Calculated properties

Calculations on a Si vacancy with added 2 H (charge -1; spin moment 1 μB; 2.1 Å into the 4H-SiC from the interface; nearest its centre are H at 0.9 Å, H at 0.9 Å and C at 1.8 Å) in a stack of SiO2 on 4H-SiC(11-20) with PBEsol on HSE06 geometries (remark: atoms' shifts narrowly missed their lab check; one small model of the interface) yield an initial-state Si 2p binding-energy shift caused by the defect (one atom 3.0 Å from the defect's centre, the lower in value of 2 sorts there) of -0.70 eV, an initial-state Si 2p binding-energy shift caused by the defect (one atom 3.0 Å from the defect's centre, the higher in value of 2 sorts there) of -0.59 eV, an initial-state O 1s binding-energy shift caused by the defect (one atom 3.1 Å from the defect's centre) of -0.51 eV, an initial-state Si 2p binding-energy shift caused by the defect (mean over 2 atoms 3.1 Å from the defect's centre) of -0.54 eV, an initial-state Si 2p binding-energy shift caused by the defect (mean over 2 atoms 3.2 Å from the defect's centre, the 3rd highest in value of 3 sorts there) of -0.76 eV and an initial-state Si 2p binding-energy shift caused by the defect (one atom 3.2 Å from the defect's centre, the 2nd highest in value of 3 sorts there) of -0.61 eV.